First-principles data

| formula | space group | case | method | result |
|---|---|---|---|---|
| orthorhombic BiFe2SbO8 | Immm, orthorhombic | +2.4% [100] uniaxial strain | r2SCAN | lowest zone-center optical phonon frequency (negative if imaginary) 73.29 cm-1 |
| monoclinic NaTe | C2/m, monoclinic | - | LDA | atomic volume 28.0 A^3/atom |